DFT results

* monoclinic O2Zr [No. 14], F_O–Nb_Zr center, charge 0, spin 1, on the O site with 3 Zr at a mean 2.09 Å, about C1 symmetry, nucleus: Zr with 7 O at 2.06 to 2.27 Å, 3.38 Å from the atom with the most spin: r2SCAN on HSE06 geometries (remark: hardly checked against measurements for such a metal; the isotropic part lacks core polarization; in a test radical the isotropic part was over 25% off the all-electron value) b(⁹¹Zr) (axial hf coupling, A∥ = a + 2b) 0.24 MHz